{"formula": "NaLaTiO4", "sg": "P4/nmm", "xc": "HSE06 hybrid DFT", "energy of formation [eV per atom]": -3.1}
{"formula": "Li₅Pt₂P₂", "sg": "R3̄m", "case": "wavelength: 633, thickness: 10", "xc": "r2SCAN, for the best-conducting or the mean polarisation", "energy of the lowest plasmon for the best-conducting or the mean polarisation [eV]": 18.19}
{"formula": "InSnSBr", "sg": "Pmn2₁", "xc": "optB86b-vdW", "volume [Å³ per atom]": 28}
{"formula": "PbLuCuSe₂S", "sg": "Cmcm", "xc": "DD-r2SCANH with spin-orbit coupling", "calculated band gap [eV]": 1.8}
{"formula": "CaPtCd", "sg": "P-62m", "xc": "r2SCAN meta-GGA", "resistivity at 300 K [μΩ cm]": 11}
{"formula": "Li₃Tl₅Sb", "sg": "P6₃/mcm", "xc": "r2SCAN meta-GGA", "volume [Å³ per atom]": 25}
{"formula": "LaCo₂NiB₂", "sg": "Cmmm", "xc": "r2SCAN meta-GGA", "largest atomic moment [μB]": 0.85, "magnetisation [T]": 0.00, "size of the spin polarisation at Fermi level [%]": 0.0, "lead of parallel spins over the best other order [meV per magnetic atom]": -30.4}
{"formula": "chalcopyrite CuBS₂", "case": "temperature: 300", "xc": "Boltzmann equation in PET-MAD, on a structure that the potential relaxed and DFT didn't", "share of the lattice thermal conductivity that is tunnelling between modes at 300 K by the Boltzmann equation in a learned potential [%]": 2, "share of the heat-carrying phonons' scattering that is by four-phonon collisions at 300 K by the Boltzmann equation in a learned potential [%]": 11, "free path beyond which half of the heat is carried at 300 K by the Boltzmann equation in a learned potential [nm]": 159.4}